Calculated properties

Crystal & Functional & Remark & Result \\
\hline
V$_2$AlC on β-Ga$_2$O$_3$(100) & r2SCAN with HSE06 band edges & this method failed its lab check & Schottky barrier to the conduction band 0.04 eV; Schottky barrier to the valence band 4.14 eV \\
Pnma PtSi(011) on I4/mmm BaO2(110) & r2SCAN+rVV10 & this method failed a lab check: work of separation & work of separation 3.06 J/m2 \\
Ti$_2$AlN(0001)/HfSe$_2$(0001) Schottky contact & r2SCAN+rVV10 with HSE06 band edges & this method failed a lab check: a barrier's change between two metals on one substrate & Schottky barrier to the conduction band 0.17 eV; Schottky barrier to the valence band 0.83 eV \\
Sr$_3$Ti$_2$O$_7$(001) on CuAlTe$_2$(001) & r2SCAN+rVV10 with HSE06 band edges & - & E$_v$(Sr$_3$Ti$_2$O$_7$) - E$_v$(CuAlTe$_2$) -0.06 eV; E$_c$(Sr$_3$Ti$_2$O$_7$) - E$_c$(CuAlTe$_2$) 1.28 eV \\